Computed values

According to PBEsol, Ga4SiO8 [C2/m] has a volume of 10.5 Å³/atom. According to r2SCAN, CaAg4Bi [F-43m] has a lattice constant a of 8.017 Å, a density of 8.773 g/cm³, a mean distance to the nearest neighbour of 2.987 Å and a mean distance from Bi to its 16 nearest neighbours of 3.362 Å. According to LDA, Pb substituting for Bi in MgIn8Bi6 [R-3] (1 in 12) has a density of states within about 0.4 eV of the Fermi level of 0.413 states/eV per atom. At the HSEsol level, the neutral Hg vacancy in ordered Mg0.5Hg0.5SnTe2 [P2/m] (32 atoms per supercell) shows a density of states within about 0.4 eV of the Fermi level of 0.228 states/eV per atom. At the r2SCAN+rVV10 level, Zr4N [Cmce] shows an energy of formation of -0.87 eV/atom. At the MACE-MPA-0 (machine-learned potential) level, IrCo7Ni2 [C2/m] shows a shear modulus (Hill average) of 113.3 GPa, a Young's modulus (Hill average) of 289.4 GPa, a Poisson's ratio (Hill average) of 0.278, a longitudinal speed of sound in a polycrystal of 5.923 km/s, a transverse speed of sound in a polycrystal of 3.287 km/s and an elastic Debye temperature of 483.8 K. According to PET-OMat-S (machine-learned potential), ScAgAs2 [P4/nmm] has a bulk modulus of 85 GPa. According to r2SCAN, Zr substituting for Ta in Ta2AlC MAX phase [P63/mmc] (6.25% Zr) has a density of states within about 0.4 eV of the Fermi level of 0.288 states/eV per atom. At the HSE06 level, neutral antisite Te on the Cr sublattice in CsCrTe2 [R-3m] (pure-element reservoirs, 28-atom supercell) (remark: doubtful: it includes the strain energy of another functional's geometry) shows a defect formation energy of 2.58 eV. According to HSE06, the RbZnP(11-20) surface [P-6m2] (10.1-Å-thick slab) has a mean distance to the nearest neighbour of 2.630 Å, a distance between the film's outermost nuclei of 9.403 Å and a shortest distance between two atoms of 2.203 Å. According to r2SCAN, the BaRuCoO5(010) surface [C2/c] (9.3-Å-thick slab) (remark: doubtful) has a surface energy of 1.68 J/m2. According to PBEsol, Mo2AsS2 [P21/m] has an energy of formation of -0.69 eV/atom.